Task: estimate the PBE result for rock-salt SrTe [Fm-3m] (+3% biaxial strain in the (001) plane).
Answer: static dielectric constant ε0 14

Q: What does SevenNet-0 (machine-learned potential) give for ScInGa2O6 [P-3m1] (+1.5% shear strain between [0001] and [1-100])?
A: The strain energy per atom is 0.712 meV/atom and the shear stress is 1.302 GPa.

Task: estimate the r2SCAN result for HfPtP2Cl2 [P2/m].
Answer: ⟨d⟩ from the Hf site to its 6 NNs 2.615 Å

Q: What does PBEsol give for CdZnS2 [P3m1] (+2% biaxial strain in the (10-10) plane)?
A: The lattice constant c is 19.99 Å, the density is 4.491 g/cm^3, the average nearest-neighbour interatomic distance is 2.399 Å, the shortest Cd–neighbor distance in the first coordination shell is 2.500 Å, the distance from cadmium to the furthest atom in its first coordination sphere is 2.541 Å and the ε⊥ (normal to the (10-10) plane) is -1.963 %.

Task: estimate the HSE06 result for cubic BaF2 [Fm-3m].
Answer: calculated bandgap energy 8.7 eV
As measured, BaF2 (Fm-3m) has a band gap of 11.0 eV (cubic fluorite).

Q: What does r2SCAN give for Li2CaSnO4 [P-3m1] (remark: doubtful)?
A: The electronic density of states near the Fermi level (within about 0.2 eV) is 0.140 states/eV per atom.

Task: estimate the PBE+D3(BJ) result for ordered Sn0.25Ge0.625Si0.125 [Pm] (+3% uniaxial strain along [100]).
Answer: atomic volume 26 Å³ per atom

Task: estimate the r2SCAN result for L12-ordered FeAu3 (remark: not the ground state).
Answer: lowest optical phonon frequency at Γ (imaginary shown as negative) 67.90 cm⁻¹

Q: What does r2SCAN give for hexagonal Ni2In [P63/mmc] (at 1.5 GPa)?
A: The lattice constant a is 4.256 Å, the lattice constant c is 5.171 Å, the density is 9.507 g/cm^3, the average nearest-neighbour interatomic distance is 2.500 Å, the shortest Ni–neighbor distance in the first coordination shell is 2.457 Å and the distance from nickel to the furthest atom in its first coordination sphere is 2.776 Å.
In experiments on Ni2In (B8_2, P63/mmc) at ambient pressure, a = 4.19, c = 5.16 Å.

Q: What does HSE06 give for Hf2S3Te [P3m1]?
A: The calculated bandgap energy is 0.0 eV.

Q: What does PBEsol give for YSi2TaO8 [I-4m2]?
A: The harmonic average of the effective mass of holes over crystal directions is 2.416 m₀, the G_VRH is 98.46 GPa, the isotropic Young's modulus in the Voigt–Reuss–Hill (VRH) scheme is 256.3 GPa, the stiffness matrix element C11 is 404.8 GPa and the stiffness matrix element C12 is 60.30 GPa.

Task: estimate the PBEsol result for Hf2ZrTiO8 [Cm] (-3% biaxial strain in the (010) plane, other dimensions held).
Answer: harmonic average of the effective mass of holes over crystal directions 2.413 m₀, strain energy per atom 36.46 meV/atom and ⟨σ∥⟩ (tension positive) -15.26 GPa

Q: What does PBEsol give for MnZnTe2 [P-4m2] (+1.5% biaxial strain in the (001) plane, other dimensions held)?
A: The average nearest-neighbour interatomic distance is 2.664 Å, the shortest Te–neighbor distance in the first coordination shell is 2.659 Å and the distance from tellurium to the furthest atom in its first coordination sphere is 2.679 Å.

Q: What does r2SCAN give for CdZn3SSe3 [R3m] (+2% uniaxial strain along [1-100], other dimensions held)?
A: The average nearest-neighbour interatomic distance is 2.435 Å, the shortest Zn–neighbor distance in the first coordination shell is 2.379 Å and the distance from zinc to the furthest atom in its first coordination sphere is 2.495 Å.

Task: estimate the LDA result for Na6Cl5I [Cmmm] (+1.5% biaxial strain in the (001) plane) (remark: doubtful).
Answer: harmonic average of the effective mass of holes over crystal directions 1.246 m₀

Q: What does PBE+D3(BJ) give for Zr2Pd3AlCl2 [I-4m2] (at 1 GPa)?
A: The calculated bandgap energy is 0.0 eV.

Task: estimate the PET-OMat-S (machine-learned potential) result for Pb3AsPO8 [R3m] (at 8 GPa).
Answer: atomic volume 13 Å³ per atom

Task: estimate the PBEsol result for hexagonal Gd2O3 [P-3m1] (-3% uniaxial strain along [1-100]).
Answer: lattice constant a 3.638 Å, lattice constant c 5.882 Å, density 8.716 g/cm^3, average nearest-neighbour interatomic distance 2.268 Å, shortest Gd–neighbor distance in the first coordination shell 2.218 Å and distance from gadolinium to the furthest atom in its first coordination sphere 2.636 Å
Experimentally, unstrained Gd2O3 (phase not stated) has a density of 7.407 g/cm³ (powder, 288 K, printed as relative density).

Q: What does PBEsol give for LaGaAlSb3 [P3m1] (on the lattice of InGaAlSb3)?
A: The average nearest-neighbour interatomic distance is 2.637 Å and the ⟨d⟩ from the La site to its 4 NNs is 2.968 Å.

Q: What does r2SCAN give for HgCdSeTe [Pmm2] (-3% biaxial strain in the (010) plane)?
A: The distance from cadmium to the furthest atom in its first coordination sphere is 2.789 Å and the ε⊥ (normal to the (010) plane) is 3.000 %.

Task: estimate the PBE result for rosiaite-type SrSb2O6 (+1.5% biaxial strain in the (0001) plane).
Answer: strain energy per atom 5.279 meV/atom and ⟨σ∥⟩ (tension positive) 3.867 GPa

Q: What does r²SCAN+D3(BJ) give for proustite (Ag3AsS3)?
A: The calculated bandgap energy is 1.1 eV.
When Ag3AsS3 (R3c) is measured, the band gap is 2.0 eV (approximate).

Task: estimate the PBE result for ordered In0.5Ga0.5O [P63/mmc].
Answer: atomic volume 13 Å³ per atom

Q: What does r²SCAN+D3(BJ) give for ordered WS0.5Se1.5 [P3m1] (+0.75% uniaxial strain along [1-100])?
A: The mean lateral strain ε_lat is -0.135 %.